| formula | symmetry | functional | remark | formation energy per atom [eV atom⁻¹] |
|---|---|---|---|---|
| Ni₃Fe | I4/mmm, No. 139 | r2SCAN | - | -0.10 |
| TaNbFe₄ | P3̄m1, No. 164 | PBEsol | doubtful | -0.24 |
| Cu2CdGeSeS3 | P1 | SevenNet-l3i5 (machine-learned potential) | - | -0.39 |
| Pd₅Au | C2/m, No. 12 | PET-OMat-S (machine-learned potential) | - | -0.03 |